{"formula": "Cr2FeRh9", "sg": "P4/mmm", "xc": "DFT-r2SCAN", "ħω_p [eV]": 5.42, "Fermi-surface rms average of v_F [×10⁵ m/s]": 4.23, "bulk resistivity × electron mean free path [×10⁻¹⁶ Ω m²]": 7.75, "minimum plasma frequency [eV]": 4.56, "largest principal plasma frequency [eV]": 5.80, "resistivity–mean free path product along the best axis [×10⁻¹⁶ Ω m²]": 6.86}
{"formula": "LaN4Nb2", "sg": "Cmcm", "xc": "DFT-r2SCAN", "ħω_p [eV]": 2.67, "Fermi-surface rms average of v_F [×10⁵ m/s]": 4.14, "bulk resistivity × electron mean free path [×10⁻¹⁶ Ω m²]": 31.2, "minimum plasma frequency [eV]": 1.22, "largest principal plasma frequency [eV]": 4.08, "resistivity–mean free path product along the best axis [×10⁻¹⁶ Ω m²]": 14.8}
{"formula": "BiSn5Y8", "sg": "I-4", "xc": "DFT-r2SCAN", "ħω_p [eV]": 1.31, "Fermi-surface rms average of v_F [×10⁵ m/s]": 1.70, "bulk resistivity × electron mean free path [×10⁻¹⁶ Ω m²]": 52.4, "minimum plasma frequency [eV]": 1.27, "largest principal plasma frequency [eV]": 1.40, "resistivity–mean free path product along the best axis [×10⁻¹⁶ Ω m²]": 46.6}
{"formula": "AgAu2Cd2MgY3", "sg": "Amm2", "xc": "DFT-r2SCAN", "ħω_p [eV]": 4.01, "Fermi-surface rms average of v_F [×10⁵ m/s]": 4.46, "bulk resistivity × electron mean free path [×10⁻¹⁶ Ω m²]": 15.4, "minimum plasma frequency [eV]": 3.46, "largest principal plasma frequency [eV]": 4.91, "resistivity–mean free path product along the best axis [×10⁻¹⁶ Ω m²]": 9.61}
{"formula": "Mn5Te8", "sg": "P-3m1", "xc": "r²SCAN+rVV10", "ħω_p [eV]": 2.74, "Fermi-surface rms average of v_F [×10⁵ m/s]": 4.46, "bulk resistivity × electron mean free path [×10⁻¹⁶ Ω m²]": 31.8, "minimum plasma frequency [eV]": 2.58, "largest principal plasma frequency [eV]": 3.04, "resistivity–mean free path product along the best axis [×10⁻¹⁶ Ω m²]": 25.8}
{"formula": "AuPdPtZn3Zr3", "sg": "P-6", "xc": "DFT-r2SCAN", "ħω_p [eV]": 3.25, "Fermi-surface rms average of v_F [×10⁵ m/s]": 3.18, "bulk resistivity × electron mean free path [×10⁻¹⁶ Ω m²]": 17.2, "minimum plasma frequency [eV]": 2.14, "largest principal plasma frequency [eV]": 4.76, "resistivity–mean free path product along the best axis [×10⁻¹⁶ Ω m²]": 9.05}
{"formula": "FeGa2Ru3", "sg": "P4/mmm", "xc": "DFT-r2SCAN", "ħω_p [eV]": 4.02, "Fermi-surface rms average of v_F [×10⁵ m/s]": 3.23, "bulk resistivity × electron mean free path [×10⁻¹⁶ Ω m²]": 12.1, "minimum plasma frequency [eV]": 3.27, "largest principal plasma frequency [eV]": 4.35, "resistivity–mean free path product along the best axis [×10⁻¹⁶ Ω m²]": 10.7}
{"formula": "InMg2Pt", "sg": "P4/mmm", "xc": "DFT-r2SCAN", "ħω_p [eV]": 7.14, "Fermi-surface rms average of v_F [×10⁵ m/s]": 12.0, "bulk resistivity × electron mean free path [×10⁻¹⁶ Ω m²]": 12.1, "minimum plasma frequency [eV]": 7.02, "largest principal plasma frequency [eV]": 7.20, "resistivity–mean free path product along the best axis [×10⁻¹⁶ Ω m²]": 11.8}
{"formula": "In2S6Ti3", "sg": "P-1", "xc": "DFT-r2SCAN", "ħω_p [eV]": 1.27, "Fermi-surface rms average of v_F [×10⁵ m/s]": 2.24, "bulk resistivity × electron mean free path [×10⁻¹⁶ Ω m²]": 71.3, "minimum plasma frequency [eV]": 0.56, "largest principal plasma frequency [eV]": 2.02, "resistivity–mean free path product along the best axis [×10⁻¹⁶ Ω m²]": 29.5}
{"formula": "Al2ErNi", "sg": "Cmcm", "xc": "DFT-r2SCAN", "ħω_p [eV]": 4.01, "Fermi-surface rms average of v_F [×10⁵ m/s]": 5.27, "bulk resistivity × electron mean free path [×10⁻¹⁶ Ω m²]": 17.2, "minimum plasma frequency [eV]": 3.17, "largest principal plasma frequency [eV]": 4.88, "resistivity–mean free path product along the best axis [×10⁻¹⁶ Ω m²]": 11.8}
{"formula": "In3Sn3Sr2", "sg": "Pmmm", "xc": "DFT-r2SCAN", "ħω_p [eV]": 6.27, "Fermi-surface rms average of v_F [×10⁵ m/s]": 9.38, "bulk resistivity × electron mean free path [×10⁻¹⁶ Ω m²]": 12.7, "minimum plasma frequency [eV]": 5.89, "largest principal plasma frequency [eV]": 6.59, "resistivity–mean free path product along the best axis [×10⁻¹⁶ Ω m²]": 11.5}
{"formula": "AgSc2Sn3", "sg": "C2/c", "xc": "DFT-r2SCAN", "ħω_p [eV]": 2.91, "Fermi-surface rms average of v_F [×10⁵ m/s]": 3.72, "bulk resistivity × electron mean free path [×10⁻¹⁶ Ω m²]": 24.5, "minimum plasma frequency [eV]": 2.47, "largest principal plasma frequency [eV]": 3.14, "resistivity–mean free path product along the best axis [×10⁻¹⁶ Ω m²]": 21.7}
{"formula": "GaGePtSc", "sg": "C2/m", "xc": "DFT-r2SCAN", "ħω_p [eV]": 3.79, "Fermi-surface rms average of v_F [×10⁵ m/s]": 4.72, "bulk resistivity × electron mean free path [×10⁻¹⁶ Ω m²]": 18.9, "minimum plasma frequency [eV]": 3.24, "largest principal plasma frequency [eV]": 4.37, "resistivity–mean free path product along the best axis [×10⁻¹⁶ Ω m²]": 12.9}
{"formula": "Si4Ti3Y2", "sg": "P21/c", "xc": "DFT-r2SCAN", "ħω_p [eV]": 2.17, "Fermi-surface rms average of v_F [×10⁵ m/s]": 2.23, "bulk resistivity × electron mean free path [×10⁻¹⁶ Ω m²]": 25.0, "minimum plasma frequency [eV]": 1.93, "largest principal plasma frequency [eV]": 2.42, "resistivity–mean free path product along the best axis [×10⁻¹⁶ Ω m²]": 20.8}
{"formula": "ThBC", "sg": "P4122", "xc": "DFT-r2SCAN", "ħω_p [eV]": 3.37, "Fermi-surface rms average of v_F [×10⁵ m/s]": 4.55, "bulk resistivity × electron mean free path [×10⁻¹⁶ Ω m²]": 21.9, "minimum plasma frequency [eV]": 3.23, "largest principal plasma frequency [eV]": 3.43, "resistivity–mean free path product along the best axis [×10⁻¹⁶ Ω m²]": 20.0}
{"formula": "CuTe3", "sg": "R-3m", "xc": "r²SCAN+rVV10", "ħω_p [eV]": 6.90, "Fermi-surface rms average of v_F [×10⁵ m/s]": 9.53, "bulk resistivity × electron mean free path [×10⁻¹⁶ Ω m²]": 10.4, "minimum plasma frequency [eV]": 6.14, "largest principal plasma frequency [eV]": 8.21, "resistivity–mean free path product along the best axis [×10⁻¹⁶ Ω m²]": 7.63}